Calculated properties

Crystal  Symmetry  Case  Method  Remark  Result
TaTe4  P4/mcc  r2SCAN structure  HSE06 + Boltzmann transport with a constant relaxation time  the same calculation in r2SCAN missed its lab check on Hall coefficients for a constant mean free path; without dispersion, so weakly bound layers or chains may lie too far apart; so anisotropic that a polycrystal's value can lie far from the mean  ordinary R_H at 295 K (H ∥ a, low-field limit, negative if electron-like) -6.83 ×10⁻¹⁰ m³/C; normal Hall coefficient at 295 K in a weak magnetic field parallel to c (negative for n-type conduction) -34.7 ×10⁻¹⁰ m³/C; orientationally averaged weak-field ordinary Hall coefficient at 295 K -16.1 ×10⁻¹⁰ m³/C
low-density a-InGaZnO4 (ρ = 5.53 g/cm³)  -  Ga atom (bonded to 5 O; 3.40 Å from the defect) at an O vacancy holding one H (charge +1; as H on metal; the missing O was bonded to 1 Ga and 2 Zn; nearest metals Zn at 2.1 Å, Ga at 2.2 Å, Zn at 2.5 Å, Zn at 3.3 Å and Ga at 3.8 Å)  r2SCAN  such values missed their lab check; a learned potential made the glass; includes a lasting rearrangement of the glass  C_Q(⁷¹Ga) 12.2 MHz; electric-field-gradient (EFG) asymmetry η 0.23